Calculated properties

Crystal	Space group	Theory	Calculated Eg (direct) [eV]
Cl5Mg4N	C2/c	r²SCAN+U	3.83